DFT results

crystal; space group; case; functional; remark; result
zinc-blende AlAs; F-43m; Se substituting for As, 1 in 16; HSE06; doubtful; "net magnetic moment of the simulation cell (spin only) 0.000 Bohr magnetons; maximum site-projected spin moment 0.000 Bohr magnetons"
MgZn2O3; P63mc; neutral Mg vacancy, 48-atom cell; BLYP; -; "net magnetic moment of the simulation cell (spin only) 1.957 Bohr magnetons; maximum site-projected spin moment 0.462 Bohr magnetons"
HfO2; #137; Ta_Hf defect, substitution level 1/8; RPBE; -; "net magnetic moment of the simulation cell (spin only) 1 Bohr magnetons; maximum site-projected spin moment 0.703 Bohr magnetons"
CaIn2As2; #194; Li_i[0] defect, periodic cell with 30 atoms; PBE; doubtful; "net magnetic moment of the simulation cell (spin only) 0.226 Bohr magnetons; maximum site-projected spin moment 0.006 Bohr magnetons"
marcasite-type RuAs2; Pnnm; Co substituting for Ru, 1 in 8; PBEsol; doubtful: the moment doesn't fit the electron count, so bands are partly filled on this k-mesh; "net magnetic moment of the simulation cell (spin only) 0.856 Bohr magnetons; maximum site-projected spin moment 0.560 Bohr magnetons"
Cd5Se2Te3; Cm; Bi substituting for Te (site 1 of 3), 1 in 9; PBE; doubtful: the moment doesn't fit the electron count, so bands are partly filled on this k-mesh; "net magnetic moment of the simulation cell (spin only) 0.556 Bohr magnetons; maximum site-projected spin moment 0.092 Bohr magnetons"
2H-PbI2; -; Ga_Pb defect, biaxial ε_∥ = -0.75% on (0001), doping level 1/9; r2SCAN; -; "net magnetic moment of the simulation cell (spin only) 1 Bohr magnetons; maximum site-projected spin moment 0.312 Bohr magnetons"
ZrTiO4; #26; V_Ti[0] defect, periodic cell with 24 atoms; optB86b-vdW; -; "net magnetic moment of the simulation cell (spin only) 2 Bohr magnetons; maximum site-projected spin moment 0.819 Bohr magnetons"
In4P2AsSb; #160; Ge_In defect (next to 3 P and 1 Sb), substitution level 1/16; PBE; doubtful; "net magnetic moment of the simulation cell (spin only) 0.260 Bohr magnetons; maximum site-projected spin moment 0.033 Bohr magnetons"
CdZn2O3; P63mc; As substituting for O (next to 3 Cd and 1 Zn), 1 in 18; r2SCAN; doubtful: the moment doesn't fit the electron count, so bands are partly filled on this k-mesh; "net magnetic moment of the simulation cell (spin only) 1.124 Bohr magnetons; maximum site-projected spin moment 0.367 Bohr magnetons"
Mg5ZnO6; C2/m; P substituting for O (next to 6 Mg), 1 in 12; PBE; doubtful: the moment doesn't fit the electron count, so bands are partly filled on this k-mesh; "net magnetic moment of the simulation cell (spin only) 0.502 Bohr magnetons; maximum site-projected spin moment 0.154 Bohr magnetons"
Ga2OSTe; #44; As_Te defect (site 2 of 2), substitution level 1/6; PBE; -; "net magnetic moment of the simulation cell (spin only) 1 Bohr magnetons; maximum site-projected spin moment 0.286 Bohr magnetons"
2H graphite (C); -; N_C defect (site 1 of 2), x_N = 2.08%; LDA; doubtful; "net magnetic moment of the simulation cell (spin only) 0.185 Bohr magnetons; maximum site-projected spin moment 0.014 Bohr magnetons"
alpha-B6O; -; N_O defect, x_N = 12.5%; PBEsol; -; "net magnetic moment of the simulation cell (spin only) 0.926 Bohr magnetons; maximum site-projected spin moment 0.171 Bohr magnetons"
GaAl3PAs3; #160; V_As[0] defect (site 2 of 3), periodic cell with 32 atoms; PBEsol; doubtful; "net magnetic moment of the simulation cell (spin only) 0.001 Bohr magnetons; maximum site-projected spin moment 0.000 Bohr magnetons"
diamond cubic Si; -; Cu_i[0] defect, periodic cell with 32 atoms; PBE; doubtful; "net magnetic moment of the simulation cell (spin only) 0.000 Bohr magnetons; maximum site-projected spin moment 0.000 Bohr magnetons"
2H-AlP; -; Al_P[0] defect, periodic cell with 36 atoms; r2SCAN0; -; "net magnetic moment of the simulation cell (spin only) 2 Bohr magnetons; maximum site-projected spin moment 0.196 Bohr magnetons"
Pb2F2ClBr; P4mm; S substituting for Cl, 1 in 4; r2SCAN; -; "net magnetic moment of the simulation cell (spin only) 1 Bohr magnetons; maximum site-projected spin moment 0.732 Bohr magnetons"
In4AlAs4Sb; #8; Sb_i[0] defect, periodic cell with 30 atoms; LDA; doubtful; "net magnetic moment of the simulation cell (spin only) 0.000 Bohr magnetons; maximum site-projected spin moment 0.000 Bohr magnetons"
MnZn2Te3; #8; Cl_Te defect (next to 2 Mn and 2 Zn), substitution level 1/18; PBE; doubtful; "net magnetic moment of the simulation cell (spin only) 0.009 Bohr magnetons; maximum site-projected spin moment 4.104 Bohr magnetons"
antifluorite Li2Se; -; I_Se defect, substitution level 1/16; PBE; doubtful; "net magnetic moment of the simulation cell (spin only) 0.185 Bohr magnetons; maximum site-projected spin moment 0.001 Bohr magnetons"
Ge2Si3; #12; V_Ge[0] defect (next to 1 Ge and 3 Si), periodic cell with 30 atoms; PBEsol; -; "net magnetic moment of the simulation cell (spin only) 0.098 Bohr magnetons; maximum site-projected spin moment 0.013 Bohr magnetons"
ZrSiO4; #5; Ga_Si defect, x_Ga = 16.7%; r2SCAN; -; "net magnetic moment of the simulation cell (spin only) 1 Bohr magnetons; maximum site-projected spin moment 0.398 Bohr magnetons"
ScAlCS; #25; V_Sc[0] defect, periodic cell with 32 atoms; PBEsol; -; "net magnetic moment of the simulation cell (spin only) 0.998 Bohr magnetons; maximum site-projected spin moment 0.192 Bohr magnetons"
Zn2SnGeO6; #146; V_Zn[0] defect (site 2 of 2), periodic cell with 40 atoms; PBEsol; -; "net magnetic moment of the simulation cell (spin only) 1.997 Bohr magnetons; maximum site-projected spin moment 0.180 Bohr magnetons"
dolomite-type BaB2TiO6; -; Sb_Ti defect, substitution level 1/4; SCAN; -; "net magnetic moment of the simulation cell (spin only) 1 Bohr magnetons; maximum site-projected spin moment 0.309 Bohr magnetons"
L12 MnPt3; Pm-3m; neutral Pt vacancy, 32-atom cell; PBE; doubtful; net magnetic moment of the simulation cell (spin only) 33.24 Bohr magnetons
GaAlN2; P3m1; neutral Al interstitial, 36-atom cell; AM05; -; "net magnetic moment of the simulation cell (spin only) 1 Bohr magnetons; maximum site-projected spin moment 0.317 Bohr magnetons"
CsAgBr2; #11; S_Br defect (4-fold site), substitution level 1/16; PBEsol; -; "net magnetic moment of the simulation cell (spin only) 0.956 Bohr magnetons; maximum site-projected spin moment 0.143 Bohr magnetons"
Mg4TiSiO8; #156; F_O defect (site 1 of 4), x_F = 6.25%; PBEsol; doubtful; net magnetic moment of the simulation cell (spin only) 0.960 Bohr magnetons
WMoSe3Te; #156; V_W[0] defect, periodic cell with 24 atoms; PBE+D3(BJ); doubtful: the moment doesn't fit the electron count, so bands are partly filled on this k-mesh; "net magnetic moment of the simulation cell (spin only) 1.695 Bohr magnetons; maximum site-projected spin moment 0.232 Bohr magnetons"
ScInGa2O6; #146; N_O defect (site 2 of 2), x_N = 16.7%; PBE; -; "net magnetic moment of the simulation cell (spin only) 1 Bohr magnetons; maximum site-projected spin moment 0.281 Bohr magnetons"